Simulation summary

Crystal; Symmetry; Case; Method; Remark; Result
ScNb3C4; Pm-3m, No. 221; -; r2SCAN; -; "ρ 6.77 g/cm^3; energy above the lowest-energy combination of other phases 20 meV atom⁻¹; cohesive energy 7.43 eV atom⁻¹; DOS(EF) 0.29 per eV per atom"
ScTeCl; Pmmn, No. 59; -; r2SCANh; -; theoretical energy gap 1.27 eV
NaLi2(NO3)3; C2/c, No. 15; -; r2SCAN; -; "ρ 2.37 g/cm^3; energy above the lowest-energy combination of other phases 11 meV atom⁻¹; cohesive energy 3.95 eV atom⁻¹"
CuTl2; Fm-3m; no spin; r2SCAN; -; volume 23.4 A^3/atom
La2CoMnO6; R-3; -; r2SCAN+U; -; theoretical smallest valence-to-conduction band separation at the same k-point 2.10 eV
cubic perovskite potassium calcium trifluoride; -; -; r2SCAN; -; ΔHf -3.69 eV atom⁻¹
NbO2I; Ama2, No. 40; -; r2SCAN+rVV10; without LO-TO splitting; highest-frequency Γ mode without LO–TO splitting 766 cm^-1
CsAgTiSe3; Cmcm, No. 63; -; r2SCAN+rVV10; -; volume 26.3 A^3/atom
TiBeB; Imma, No. 74; -; r2SCAN+rVV10; -; ΔHf -0.65 eV atom⁻¹
K2Au2SnS4; P-1, No. 2; -; r2SCAN+rVV10 with independent particles and HSE06's gap, where absorption reaches 1 per μm; by direct transitions alone, 0.47 eV above the indirect gap; photon energy at which the absorption coefficient reaches 1 μm⁻¹ 3.14 eV
RbAuCl3; Pm-3m, No. 221; -; r2SCAN+rVV10; -; "ρ 4.98 g/cm^3; energy above the lowest-energy combination of other phases 33 meV atom⁻¹; cohesive energy 2.94 eV atom⁻¹; DOS(EF) 0.17 per eV per atom"
Ca2Te3O8; C2/c, No. 15; -; HSE06; -; net spin moment 0.00 μ_B/atom